HSE06 run on Sr₂YAsO₆ (R3̄), V(O)⁰ defect, 30-atom cell finished: calculated width of the largest electronic gap close to EF = 3.666 eV, calculated highest occupied to lowest unoccupied eigenvalue gap = 3.666 eV
DD-r²SCANH run on Y₂Tl₂SSe₃ (P3m1), V(Y)⁰ defect (next to 6 Se), 32-atom cell finished: calculated width of the largest electronic gap close to EF = 1.363 eV, largest single-site spin moment (m_max) = 0.156 μB
HSE06 run on cinnabar-type HgSe (P3221), Si substituting for Hg, 1 in 12 finished: calculated width of the largest electronic gap close to EF = 0.462 eV, calculated highest occupied to lowest unoccupied eigenvalue gap = 0.462 eV [experimental value: undoped HgSe (F-43m): band gap = 0.0 eV (zero-gap material)]
HSE06 run on Al₅P₄As (Cm) finished: calculated width of the largest electronic gap close to EF = 2.192 eV, calculated highest occupied to lowest unoccupied eigenvalue gap = 2.192 eV
HSE06 run on LiMgBN₂ (I4̄m2), O(N) defect, 1 in 18 finished: calculated width of the largest electronic gap close to EF = 3.410 eV, calculated highest occupied to lowest unoccupied eigenvalue gap = 0.000 eV
r2SCAN run on Sr₃Hf₃HO₈ (I4), far pair (remark: doubtful: the moment doesn't fit the electron count, so bands are partly filled on this k-mesh) finished: calculated width of the largest electronic gap close to EF = 3.834 eV, calculated highest occupied to lowest unoccupied eigenvalue gap = 0.000 eV
HSE06+D3(BJ) run on Hf₃Zr₂SSe₉ (P3m1) finished: calculated width of the largest electronic gap close to EF = 1.010 eV, calculated highest occupied to lowest unoccupied eigenvalue gap = 1.010 eV
GAM run on Mg₂AgAlS₄ (I4̄2m), Fe(Mg) defect, 1 in 16 (remark: doubtful) finished: calculated width of the largest electronic gap close to EF = 1.392 eV
PBE0-1/3 run on TiS2 (I41/amd) finished: calculated width of the largest electronic gap close to EF = 1.340 eV, calculated highest occupied to lowest unoccupied eigenvalue gap = 1.340 eV [experimental value: TiS2 (P-3m1): band gap = 0.2 eV (approximate, degenerate semiconductor)]
AM05 run on MgCdZnO₃ (C2/m), Cd(Mg)⁰ defect, 36-atom cell finished: calculated width of the largest electronic gap close to EF = 0.586 eV, calculated highest occupied to lowest unoccupied eigenvalue gap = 0.586 eV
r2SCAN run on InGa₃Al₃Sb₇ (Imm2), V(Ga)⁰ defect (site 1 of 3), 28-atom cell finished: calculated width of the largest electronic gap close to EF = 0.606 eV, calculated highest occupied to lowest unoccupied eigenvalue gap = 0.000 eV
DD-PBE0 run on CaMnGe2O7 (C2), neutral O vacancy (site 2 of 4), 33-atom cell finished: calculated width of the largest electronic gap close to EF = 2.218 eV, calculated highest occupied to lowest unoccupied eigenvalue gap = 2.218 eV, net spin magnetic moment per cell = 9 μB, largest single-site spin moment (m_max) = 3.349 μB